VCrIr3Mn3 [P-6m2, #187], under uniaxial strain of +2% in the [11-20] direction / SevenNet-l3i5 (machine-learned potential) / min. optical phonon freq. at Γ (imag. as negative) -40.44 cm^-1
ScAgPtZn [F-43m, #216] / DFT-HSE06 / volume per atom 16.8 Å^3/atom
LiMoOsIn [F-43m, #216] / PET-MAD-S 1.6 (machine-learned potential) (remark: without LO-TO splitting) / highest optical phonon frequency at Γ 391 cm^-1
Be2SnGeP4 [I-4] / PET-OMAD-S (machine-learned potential) / bulk modulus B0 80 GPa
InGaP2 [P3m1], -1.5% uniaxial strain along [1-100] / PET-OMAD-S (machine-learned potential) / strain energy Es 1.474 meV per atom / uniaxial normal stress (compression negative) -1.378 GPa
PbFCl-type BaFCl, under +3.6% shear between [001] and [110] / vdW-DF-cx (remark: doubtful: differences from other cells or methods may come from unequal k-meshes, smearings or other settings) / min. optical phonon freq. at Γ (imag. as negative) 82.08 cm^-1
Mg2GaPN4 [Pmn2_1, #31], -0.8% equibiaxial strain in (001) / AK13 / theoretical Eg^dir 3.759 eV
BaIn2 [P6/mmm, #191] / DFT-HSE06 / bulk modulus B0 31 GPa
Y4Al3GaO12 [P-1] / HSE06+BSE / binding energy E_bind of the lowest momentum-direct exciton 0.752 eV / excitation energy of the lowest-lying bright excitonic state 6.710 eV / index of refraction n at a wavelength of 589 nm accounting for electron-hole attraction 1.988
cubic diamond (C) / r2SCAN+D3(BJ)-ATM / theoretical electronic band gap 4.36 eV [experiment: band gap 5.5 eV (diamond, 298 K)]
CsKRb2Br4F4 [Amm2, #38] / DFT-PBEsol / theoretical electronic band gap 2.26 eV
Sc4PAsBi2 [P2/m, #10], under +1.8% shear between [010] and [001] / SevenNet-0 (machine-learned potential) / min. optical phonon freq. at Γ (imag. as negative) 37.98 cm^-1